formula & case & method & remark & initial-state ΔBE(O 1s) vs. the O mean in the defect-free film [eV] & defect-induced initial-state shift in the O 1s binding energy of the same atom [eV] \\
\hline
non-crystalline In–Ga–Zn oxide with [In]:[Ga]:[Zn] = 2:1:1 & O atom (bonded to 4 In; 3.60 Å from the defect) at interstitial H (charge +1; as a hydroxyl; nearest metals Zn at 2.5 Å, In at 2.5 Å, In at 2.6 Å, Ga at 2.7 Å and In at 3.1 Å) & r²SCAN & not checked against measurements; a learned potential made the glass; without the cell's charged background, about 0.2 eV higher per unit of positive charge; with the core hole its sign may differ & -0.20 & -0.24 \\
amorphous ternary oxide containing indium and gallium in a mole ratio of 1 to 5 & O atom (bonded to 3 Ga; 3.12 Å from the defect) at an O vacancy (charge 0; the missing O was bonded to 3 Ga; nearest metals Ga at 1.5 Å, Ga at 1.6 Å, Ga at 2.2 Å, Ga at 3.5 Å and Ga at 3.9 Å) & r²SCAN & not checked against measurements; a learned potential made the glass; with the core hole its sign may differ & -0.60 & -0.29 \\
non-crystalline In–Ga–Zn oxide with [In]:[Ga]:[Zn] = 2:2:1 & O atom (bonded to 3 In and 1 Zn; 3.82 Å from the defect) at interstitial H (charge -1; as a hydroxyl; nearest metals Ga at 2.4 Å, Zn at 2.6 Å, Zn at 2.6 Å, In at 2.8 Å and Ga at 2.9 Å) & r²SCAN & not checked against measurements; a learned potential made the glass; it may ionize in a larger cell; metals trap two of the electrons, and in HSE06 such forms are almost never as stable as charge +1; without the cell's charged background, about 0.2 eV higher per unit of positive charge; with the core hole its sign may differ & 0.30 & 0.16 \\
amorphous ternary oxide containing indium and zinc in a mole ratio of 1 to 2 & O atom (neighbours Zn at 1.89 Å (which has 4 O), Zn at 1.89 Å (4 O), In at 2.03 Å (5 O); 2.69 Å from the defect) at an O vacancy holding one H (charge +1; as H on metal; the missing O was bonded to 1 In and 3 Zn; nearest metals Zn at 1.6 Å, Zn at 2.3 Å, In at 2.3 Å, Zn at 2.9 Å and Zn at 3.6 Å) & r²SCAN & not checked against measurements; a learned potential made the glass; includes a lasting rearrangement of the glass; without the cell's charged background, about 0.2 eV higher per unit of positive charge; with the core hole its sign may differ & -0.26 & -0.26 \\
non-crystalline In–Ga–Zn oxide with [In]:[Ga]:[Zn] = 5:1:3 & O atom (bonded to 4 In; 3.26 Å from the defect) at an O vacancy holding one H (charge +1; as H on metal; the missing O was bonded to 2 In, 1 Ga and 1 Zn; nearest metals Ga at 2.0 Å, In at 2.3 Å, In at 2.5 Å, Zn at 2.5 Å and In at 3.4 Å) & r²SCAN & not checked against measurements; a learned potential made the glass; without the cell's charged background, about 0.2 eV higher per unit of positive charge; with the core hole its sign may differ & 0.09 & 0.33 \\
amorphous In-Ga-Zn oxide (In:Ga:Zn = 3:1:2) & O atom (bonded to 3 In and 1 Ga; to 2 In and 1 Ga without the defect; 2.72 Å from the defect) at an O vacancy holding one H (charge +1; as H on metal; the missing O was bonded to 4 In; nearest metals In at 2.0 Å, In at 2.3 Å, In at 2.4 Å, In at 2.4 Å and In at 3.4 Å) & r²SCAN & not checked against measurements; a learned potential made the glass; the structure isn't a minimum in HSE06; includes a lasting rearrangement of the glass; without the cell's charged background, about 0.2 eV higher per unit of positive charge; with the core hole its sign may differ & 0.65 & 0.19 \\
non-crystalline In–Ga–Zn oxide with [In]:[Ga]:[Zn] = 4:1:1 & O atom (bonded to 2 In and 1 Ga; 3.56 Å from the defect) at an O vacancy holding one H (charge +1; as H on metal; the missing O was bonded to 2 In and 1 Ga; nearest metals In at 2.0 Å, In at 2.2 Å, Ga at 2.9 Å, In at 3.3 Å and In at 3.9 Å) & r²SCAN & not checked against measurements; a learned potential made the glass; includes a lasting rearrangement of the glass; without the cell's charged background, about 0.2 eV higher per unit of positive charge; with the core hole its sign may differ & -0.30 & 0.03 \\
amorphous InGaZnO4 (cooled at 3 K/ps) & O atom (bonded to 2 In, 1 Ga and 1 Zn; 3.60 Å from the defect) at an O vacancy (charge 0; the missing O was bonded to 3 In and 1 Zn; nearest metals Zn at 1.7 Å, In at 1.8 Å, In at 2.6 Å, In at 3.1 Å and In at 3.3 Å) & r²SCAN & not checked against measurements; a learned potential made the glass; with the core hole its sign may differ & -0.13 & -0.19 \\